When Ag3NbTe4 [P-43m] is calculated with r2SCAN+rVV10, the bulk modulus is 23 GPa. When ordered MgSe₀.₅S₀.₅ [P-4m2, tetragonal] is calculated with DFT (r2SCAN), the bulk modulus is 54 GPa. When Mg₆Ga₂N [Fm-3m, cubic] is calculated with DFT (r2SCAN), the bulk modulus is 60 GPa. We ran DFT (r2SCAN) on Pd₂AuZn₅ [I4/mmm, tetragonal] and found that its bulk modulus is 131 GPa.